When an ordered monolayer of the carboxylic acid C5H10O2 (R-COOH → RCOO* + H*, R = butyl, H* on a surface anion) on bare tetragonal SrTiO3(001), TiO2-ended (3.3 molecules per nm², 1 per cell) is calculated with r2SCAN+rVV10 on rev-vdW-DF2 geometries (remark: this kind of calculation missed its lab check; such changes were mostly too negative), the change in work function on coating (the step in the vacuum level, with no band bending) is -0.73 eV. We ran rev-vdW-DF2 on an ordered monolayer of the phosphonic acid C6H6F9O3P (R-PO(OH)2 → RPO3H* + H*, R = 1H,1H,2H,2H-perfluorohexyl, H* on a surface anion) on (001) face of bare monoclinic HfO2 (3.79 molecules per nm², 1 per cell) (remark: this kind of calculation missed its lab check; such changes were mostly too negative; the surface may rebuild to a lower form) and found that its change in work function on coating (the step in the vacuum level, with no band bending) is 0.12 eV. When an ordered monolayer of the thiol C4H10S (R-SH → RS* + ½ H2, R = butyl) on bare Ti(0001) (4.49 molecules per nm², 1 per cell) is calculated with optB88-vdW on rev-vdW-DF2 geometries (remark: this kind of calculation missed its lab check; r2SCAN+rVV10's magnetism here may be an artefact; such changes were mostly too negative; noisy by about 0.05 eV; without spin, though the layer may be magnetic), the change in work function on coating is -1.92 eV. When an ordered monolayer of the phosphonic acid C10H6F17O3P (R-PO(OH)2 → RPO3* + H2, R = 1H,1H,2H,2H-perfluorodecyl) on bare (0001)-oriented cobalt surface (3.81 molecules per nm², 2 per cell) is calculated with rev-vdW-DF2 (remark: this kind of calculation missed its lab check; such changes were mostly too negative), the change in work function on coating is 0.73 eV. When an ordered monolayer of the phosphonic acid C4H11O3P (R-PO(OH)2 → RPO3H* + H*, R = butyl, H* on a surface anion) on bare MgO(100) surface (4.55 molecules per nm², 2 per cell) is calculated with r2SCAN+rVV10 on rev-vdW-DF2 geometries (remark: this kind of calculation missed its lab check; such changes were mostly too negative; protons moved, so the layer isn't quite the equation's product; the molecules pull a cation off the surface, and may etch it), the change in work function on coating (the step in the vacuum level, with no band bending) is -0.59 eV. We ran r2SCAN+rVV10 on rev-vdW-DF2 geometries on an ordered monolayer of the thiol C12H26S (R-SH → RS* + ½ H2, R = dodecyl) on bare WC(0001), ending in W (5.47 molecules per nm², 2 per cell) (remark: this kind of calculation missed its lab check; such changes were mostly too negative) and found that its change in work function on coating is -2.72 eV. When an ordered monolayer of C6H6O (R-OH → RO* + ½ H2, R = phenyl) on bare W(110) (4.72 molecules per nm², 2 per cell) is calculated with r2SCAN+rVV10 on rev-vdW-DF2 geometries (remark: this kind of calculation missed its lab check; such changes were mostly too negative; a ring has leant over, and binds through its carbons), the change in work function on coating is -1.30 eV. When an ordered monolayer of the alcohol C12H26O (R-OH → RO* + H*, R = dodecyl, H* on a surface anion) on bare rutile TiO2(110) (5.23 molecules per nm², 2 per cell) is calculated with optB88-vdW on rev-vdW-DF2 geometries (remark: this kind of calculation missed its lab check; sensitive to the slab's thickness; such changes were mostly too negative; not every molecule is bonded to the surface; protons moved, so the layer isn't quite the equation's product), the change in work function on coating (the step in the vacuum level, with no band bending) is -1.67 eV. When an ordered monolayer of the sulfonic acid C6H6O3S (R-SO3H → RSO3* + ½ H2, R = phenyl) on bare Ir(111) (4.49 molecules per nm², 2 per cell) is calculated with rev-vdW-DF2 (remark: this kind of calculation missed its lab check; such changes were mostly too negative), the change in work function on coating is -3.36 eV. We ran rev-vdW-DF2 on an ordered monolayer of the amine C12H27N (R-NH2 → RNH2*, R = dodecyl) on bare CoSi2(111), ending in a Si-Co-Si trilayer (5.47 molecules per nm², 2 per cell) (remark: this kind of calculation missed its lab check; such changes were mostly too negative; not every molecule is bonded to the surface) and found that its change in work function on coating is -2.67 eV. We ran rev-vdW-DF2 on an ordered monolayer of the sulfonic acid C18H38O3S (R-SO3H → RSO3* + ½ H2, R = octadecyl) on bare (111)-oriented rhodium surface (4.02 molecules per nm², 1 per cell) (remark: this kind of calculation missed its lab check; such changes were mostly too negative) and found that its change in work function on coating is -2.67 eV. We ran rev-vdW-DF2 on an ordered monolayer of the phosphonic acid C4H11O3P (R-PO(OH)2 → RPO3H* + ½ H2, R = butyl) on bare (111)-oriented palladium surface (5.09 molecules per nm², 1 per cell) (remark: this kind of calculation missed its lab check; r2SCAN+rVV10's magnetism here may be an artefact; such changes were mostly too negative) and found that its change in work function on coating is -1.71 eV.